At the r²SCAN, for the best-conducting or the mean polarisation level, Ti2TaSn (space group Cmcm) (remark: above a zero of ε1 at 0.98 eV that is too damped to count) shows a lowest plasmon energy (best-conducting or mean polarization) of 18.35 eV.
At the r²SCAN, for the best-conducting or the mean polarisation level, Co4Ga3Ge (space group R3) (remark: above a zero of ε1 at 0.34 eV that is too damped to count) shows a lowest plasmon energy (best-conducting or mean polarization) of 18.40 eV.
At the r²SCAN, for the best-conducting or the mean polarisation level, ZrCu5 (space group F-43m) (remark: above a zero of ε1 at 0.42 eV that is too damped to count) shows a lowest plasmon energy (best-conducting or mean polarization) of 9.95 eV.
At the r²SCAN, for the best-conducting or the mean polarisation level, Nb2Mn3Ir (space group P6_3/mmc) (remark: above a zero of ε1 at 2.80 eV that is too damped to count) shows a lowest plasmon energy (best-conducting or mean polarization) of 18.21 eV.
At the r²SCAN, for the best-conducting or the mean polarisation level, ThOs2Ge2 (space group I4/mmm) (remark: above a zero of ε1 at 1.74 eV that is too damped to count) shows a lowest plasmon energy (best-conducting or mean polarization) of 16.69 eV.
According to r²SCAN, for the best-conducting or the mean polarisation, YZr4N6 (space group C2/m) has a lowest plasmon energy (best-conducting or mean polarization) of 1.42 eV.
At the r²SCAN+rVV10, for the best-conducting or the mean polarisation level, Ti4GaC2 (space group P6_3/mmc) (remark: above a zero of ε1 at 1.26 eV that is too damped to count) shows a lowest plasmon energy (best-conducting or mean polarization) of 16.93 eV.
According to r²SCAN, for the best-conducting or the mean polarisation, La2CF (space group R-3m) (remark: above a zero of ε1 at 1.53 eV that is too damped to count) has a lowest plasmon energy (best-conducting or mean polarization) of 10.09 eV.
At the r²SCAN, for the best-conducting or the mean polarisation level, AlHf4N3 (space group P6_3/mmc) (remark: above a zero of ε1 at 0.44 eV that is too damped to count) shows a lowest plasmon energy (best-conducting or mean polarization) of 17.55 eV.
At the r²SCAN, for the best-conducting or the mean polarisation level, Ca3Rh2Bi3 (space group Cmcm) (remark: above a zero of ε1 at 1.55 eV that is too damped to count) shows a lowest plasmon energy (best-conducting or mean polarization) of 12.46 eV.
At the r²SCAN, for the best-conducting or the mean polarisation level, Sc6AsS5 (space group C2/m) shows a lowest plasmon energy (best-conducting or mean polarization) of 2.34 eV.
At the r²SCAN, for the best-conducting or the mean polarisation level, Tm6Ni2Ga (space group Immm) (remark: above a zero of ε1 at 0.88 eV that is too damped to count) shows a lowest plasmon energy (best-conducting or mean polarization) of 13.97 eV.
At the r²SCAN, for the best-conducting or the mean polarisation level, Pt3Si4 (space group C2/m) (remark: above a zero of ε1 at 2.55 eV that is too damped to count) shows a lowest plasmon energy (best-conducting or mean polarization) of 20.16 eV.
At the r²SCAN, for the best-conducting or the mean polarisation level, CdAl5O8 (space group F-43m) shows a lowest plasmon energy (best-conducting or mean polarization) of 1.64 eV.
According to PBEsol, for the best-conducting or the mean polarisation, delta-tungsten mononitride (wavelength: 532, thickness: 10) (remark: above a zero of ε1 at 2.64 eV that is too damped to count) has a lowest plasmon energy (best-conducting or mean polarization) of 16.10 eV.
According to r²SCAN, for the best-conducting or the mean polarisation, Co2ZnSi (space group P4/mmm) (remark: above a zero of ε1 at 0.81 eV that is too damped to count) has a lowest plasmon energy (best-conducting or mean polarization) of 20.74 eV.
At the r²SCAN, for the best-conducting or the mean polarisation level, YCu2Sn2 (space group P4/nmm) (remark: above a zero of ε1 at 1.54 eV that is too damped to count) shows a lowest plasmon energy (best-conducting or mean polarization) of 13.50 eV.
At the r²SCAN, for the best-conducting or the mean polarisation level, HfTi5N5 (space group Cm) (wavelength: 496, thickness: 10) (remark: above a zero of ε1 at 0.53 eV that is too damped to count) shows a lowest plasmon energy (best-conducting or mean polarization) of 15.38 eV.
According to r²SCAN, for the best-conducting or the mean polarisation, Ta7Fe6 (space group R-3m) (remark: above a zero of ε1 at 0.21 eV that is too damped to count) has a lowest plasmon energy (best-conducting or mean polarization) of 21.23 eV.
According to r²SCAN+rVV10, for the best-conducting or the mean polarisation, BaSn2Bi (space group Cm) has a lowest plasmon energy (best-conducting or mean polarization) of 11.30 eV.
According to r²SCAN, for the best-conducting or the mean polarisation, TmMgGa (space group P-62m) (remark: above a zero of ε1 at 0.27 eV that is too damped to count) has a lowest plasmon energy (best-conducting or mean polarization) of 13.49 eV.
At the r²SCAN, for the best-conducting or the mean polarisation level, Ca4Ni3C5 (space group C2/m) (remark: above a zero of ε1 at 0.47 eV that is too damped to count) shows a lowest plasmon energy (best-conducting or mean polarization) of 11.17 eV.
According to r²SCAN+rVV10, for the best-conducting or the mean polarisation, protactinium diantimonide (space group P4/nmm) (remark: above a zero of ε1 at 0.82 eV that is too damped to count) has a lowest plasmon energy (best-conducting or mean polarization) of 16.09 eV.
At the r²SCAN, for the best-conducting or the mean polarisation level, rock-salt yttrium monotelluride (space group Fm-3m) (remark: above a zero of ε1 at 2.34 eV that is too damped to count) shows a lowest plasmon energy (best-conducting or mean polarization) of 16.00 eV.
According to r²SCAN, for the best-conducting or the mean polarisation, ScTi9N9 (space group P-1) (remark: above a zero of ε1 at 3.19 eV that is too damped to count) has a lowest plasmon energy (best-conducting or mean polarization) of 13.48 eV.
At the r²SCAN, for the best-conducting or the mean polarisation level, Sc4Pt3Ga (space group Im-3m) (remark: above a zero of ε1 at 2.36 eV that is too damped to count) shows a lowest plasmon energy (best-conducting or mean polarization) of 12.74 eV.
At the r²SCAN, for the best-conducting or the mean polarisation level, MnCo2Ga4 (space group P4/mmm) (remark: above a zero of ε1 at 0.32 eV that is too damped to count) shows a lowest plasmon energy (best-conducting or mean polarization) of 15.90 eV.
At the r²SCAN, for the best-conducting or the mean polarisation level, Co5GaB2 (space group Immm) (remark: above a zero of ε1 at 2.99 eV that is too damped to count) shows a lowest plasmon energy (best-conducting or mean polarization) of 14.41 eV.
At the r²SCAN, for the best-conducting or the mean polarisation level, La2Cu2Sn (space group P4/mbm) shows a lowest plasmon energy (best-conducting or mean polarization) of 12.45 eV.
According to r²SCAN, for the best-conducting or the mean polarisation, Ta3SiN4 (space group Pm-3m) (remark: above a zero of ε1 at 5.00 eV that is too damped to count) has a lowest plasmon energy (best-conducting or mean polarization) of 21.76 eV.
According to r²SCAN, for the best-conducting or the mean polarisation, Sr5Al6 (space group P-6m2) (remark: above a zero of ε1 at 0.73 eV that is too damped to count) has a lowest plasmon energy (best-conducting or mean polarization) of 11.07 eV.
At the r²SCAN, for the best-conducting or the mean polarisation level, Zr5Te4 (space group I4/m) (remark: above a zero of ε1 at 1.25 eV that is too damped to count) shows a lowest plasmon energy (best-conducting or mean polarization) of 17.90 eV.